Calculated properties

Q: What does rev-vdW-DF2 give for SiH2(NHtBu)2 adsorbed on Mo(110), with half a layer of O in threefold hollows (2×1) (intact molecule, surface coverage 0.55 nm^-2) (remark: at best metastable, as a reacted form is lower in r2SCAN+rVV10)?
A: The shortest bond from adsorbate H to surface Mo is 1.94 Å.